Calculated properties

Sr<sub>2</sub>Nb<sub>5</sub>O<sub>9</sub>(001) (P4/mmm)/Nd<sub>2</sub>S<sub>3</sub>(101) (Pnma) interface by r2SCAN+rVV10 with HSE06 band edges (remark: this method failed a lab check: a barrier's change between two metals on one substrate; 4f levels left out) => electron barrier height -0.0487 eV, hole barrier height 1.48 eV
PdGe on InAlP<sub>2</sub>(110) by r2SCAN with HSE06 band edges (remark: this method failed a lab check: a barrier's change between two contacts on one III–V crystal; this method failed a lab check: a barrier's change between two nitrides or other such compounds on Si or Ge) => electron barrier height 1.23 eV, hole barrier height 1.00 eV
Cu(100) (Fm-3m)/CaGeN<sub>2</sub>(001) (I-42d) interface, lattice match 2 by r2SCAN+rVV10 with HSE06 band edges (remark: this method failed a lab check: a barrier's change between two metals on one substrate) => electron barrier height 2.68 eV, hole barrier height 1.33 eV
a-Si<sub>0.6</sub>Sc<sub>0.4</sub>O<sub>1.8</sub>/4H-SiC insulator-semiconductor interface by r2SCAN with hybrid band edges (remark: a learned potential made the glass; this method failed a lab check: barrier for electrons) => CBO (insulator relative to the semiconductor) 2.02 eV
PdSi(111) (Pnma)/ScN(100) (Fm-3m) interface by r2SCAN+rVV10 with HSE06 band edges (remark: this method failed a lab check: a barrier's change between two metals on one substrate) => electron barrier height -0.101 eV, hole barrier height 1.02 eV
Y on CdZnTe<sub>2</sub>(110) by r2SCAN with HSE06 band edges (remark: this method failed a lab check: a barrier's change between two contacts on one III–V crystal; this method failed a lab check: a barrier's change between two nitrides or other such compounds on Si or Ge) => electron barrier height 0.0902 eV, hole barrier height 1.39 eV
Co<sub>2</sub>AlSi<sub>2</sub>(01-11) (P-3m1)/Ga<sub>2</sub>AsP(100) (P-4m2) [zincblende (110)] interface by r2SCAN+rVV10 with HSE06 band edges (remark: this method failed a lab check: a barrier's change between two metals on one substrate) => electron barrier height 1.35 eV, hole barrier height 0.414 eV
Fm-3m TiN(100) on Pnma YCuS2(100) by r2SCAN+rVV10 with HSE06 band edges (remark: this method failed a lab check: a barrier's change between two metals on one substrate) => electron barrier height 0.688 eV, hole barrier height 1.96 eV
Ag(111) (Fm-3m)/Te<sub>2</sub>O<sub>5</sub>(001) (P2<sub>1</sub>) interface by r2SCAN+rVV10 with HSE06 band edges (remark: this method failed a lab check: a barrier's change between two metals on one substrate) => electron barrier height 0.375 eV, hole barrier height 2.96 eV
MnAl(201) (P4/mmm)/MgMoN<sub>2</sub>(0001) (P6<sub>3</sub>/mmc) interface, lattice match 3 by r2SCAN+rVV10 with HSE06 band edges (remark: this method failed a lab check: a barrier's change between two metals on one substrate) => electron barrier height 1.23 eV, hole barrier height 0.0494 eV
Zn on CdSe(000-1) by r2SCAN with HSE06 band edges (remark: this method failed a lab check: a barrier's change between two contacts on one III–V crystal; this method failed a lab check: a barrier's change between two nitrides or other such compounds on Si or Ge) => electron barrier height 0.0487 eV, hole barrier height 1.37 eV
Au(111) (Fm-3m)/Rb<sub>2</sub>P<sub>3</sub>(111) (Fmmm) interface by r2SCAN+rVV10 with HSE06 band edges (remark: this method failed a lab check: a barrier's change between two metals on one substrate) => electron barrier height 1.16 eV, hole barrier height 0.201 eV
NiAl(110) (Pm-3m)/BeO(10-10) (P6<sub>3</sub>mc) interface by r2SCAN+rVV10 with HSE06 band edges (remark: this method failed a lab check: a barrier's change between two metals on one substrate) => electron barrier height 5.08 eV, hole barrier height 4.52 eV
P63/mmc Ti2AlC(0001) on P2/c YTaO4(010) by r2SCAN+rVV10 with HSE06 band edges (remark: this method failed a lab check: a barrier's change between two metals on one substrate) => electron barrier height 1.03 eV, hole barrier height 4.60 eV
NiAl(110) (Pm-3m)/AgAlS<sub>2</sub>(103) (I-42d) interface, lattice match 2 by r2SCAN+rVV10 with HSE06 band edges (remark: this method failed a lab check: a barrier's change between two metals on one substrate) => electron barrier height 1.53 eV, hole barrier height 1.66 eV
Pm-3m MgAg(100) on Cmce Ta3I7(001) by r2SCAN+rVV10 with HSE06 band edges (remark: this method failed a lab check: a barrier's change between two metals on one substrate) => electron barrier height 0.516 eV, hole barrier height 0.727 eV
SrTl(100) (Pm-3m)/ZrO<sub>2</sub>(001) (P4<sub>2</sub>/nmc) interface by r2SCAN+rVV10 with HSE06 band edges (remark: this method failed a lab check: a barrier's change between two metals on one substrate) => electron barrier height 0.434 eV, hole barrier height 5.26 eV
P213 CoSi(111) on R-3m MgAl2Se4(0001) by r2SCAN+rVV10 with HSE06 band edges (remark: this method failed a lab check: a barrier's change between two metals on one substrate) => electron barrier height 0.632 eV, hole barrier height 1.33 eV
Nb<sub>3</sub>S<sub>4</sub>(10-10) (P6<sub>3</sub>/m)/CaMg<sub>2</sub>N<sub>2</sub>(0001) (P-3m1) interface by r2SCAN+rVV10 with HSE06 band edges (remark: this method failed a lab check: a barrier's change between two metals on one substrate) => electron barrier height 1.43 eV, hole barrier height 1.87 eV
Yb on AlSb(110) by r2SCAN with HSE06 band edges (remark: this method failed a lab check: a barrier's change between two contacts on one III–V crystal; this method failed a lab check: a barrier's change between two nitrides or other such compounds on Si or Ge) => electron barrier height 0.487 eV, hole barrier height 1.08 eV
Fm-3m Al(100) on C2/c Y2GeO5(110) by r2SCAN+rVV10 with HSE06 band edges (remark: this method failed a lab check: a barrier's change between two metals on one substrate) => electron barrier height 1.48 eV, hole barrier height 4.38 eV
SrTl(110) (Pm-3m)/BaTiO<sub>3</sub>(11-20) (R3m) interface by r2SCAN+rVV10 with HSE06 band edges (remark: this method failed a lab check: a barrier's change between two metals on one substrate) => electron barrier height 0.226 eV, hole barrier height 3.44 eV
P-6m2 MoP(10-11) on I4/mmm Sm2O2Te(101) by r2SCAN+rVV10 with HSE06 band edges (remark: this method failed a lab check: a barrier's change between two metals on one substrate; 4f levels left out) => electron barrier height 0.887 eV, hole barrier height 1.14 eV
ScPt<sub>3</sub>(100) (Pm-3m)/AlSb(100) (F-43m) interface by r2SCAN+rVV10 with HSE06 band edges (remark: this method failed a lab check: a barrier's change between two metals on one substrate) => electron barrier height 1.31 eV, hole barrier height 0.245 eV
Au(111) (Fm-3m)/MgIn<sub>2</sub>S<sub>4</sub>(100) (Fd-3m) interface by r2SCAN+rVV10 with HSE06 band edges (remark: this method failed a lab check: a barrier's change between two metals on one substrate) => electron barrier height 0.483 eV, hole barrier height 2.24 eV
TmIn<sub>3</sub>(111) (Pm-3m)/BaMg<sub>2</sub>As<sub>2</sub>(0001) (P-3m1) interface by r2SCAN+rVV10 with HSE06 band edges (remark: this method failed a lab check: a barrier's change between two metals on one substrate; 4f levels left out) => electron barrier height 0.424 eV, hole barrier height 1.15 eV
Nb<sub>2</sub>GaC(0001) (P6<sub>3</sub>/mmc)/InSb(111)B (F-43m) interface, lattice match 3 by r2SCAN+rVV10 with HSE06 band edges (remark: this method failed a lab check: a barrier's change between two metals on one substrate) => electron barrier height -0.0793 eV, hole barrier height 0.168 eV
Au(111) deposited on rock salt-structured BaO(001) by r2SCAN+rVV10 with HSE06 band edges => electron barrier height 2.64 eV
P-6m2 TaN(11-20) on Pca21 ZrO2(210) by r2SCAN+rVV10 with HSE06 band edges (remark: this method failed a lab check: a barrier's change between two metals on one substrate) => electron barrier height 1.17 eV, hole barrier height 4.33 eV
P6/mmm ThNi2(10-11) on F-43m BeSe(100) by r2SCAN+rVV10 with HSE06 band edges (remark: this method failed a lab check: a barrier's change between two metals on one substrate) => electron barrier height 1.60 eV, hole barrier height 1.73 eV
Sb(0001) deposited on rock salt-structured NaCl(110) by r2SCAN+rVV10 with HSE06 band edges => electron barrier height 3.34 eV
Pm-3m YZn(110) on F-43m ScNiSb(110) by r2SCAN+rVV10 with HSE06 band edges (remark: this method failed a lab check: a barrier's change between two metals on one substrate) => electron barrier height 0.217 eV, hole barrier height 0.144 eV